| compound | symmetry | theory | energy of formation [eV per atom] |
|---|---|---|---|
| In2AlSb3 | P3m1 | DFT-PBEsol | -0.08 |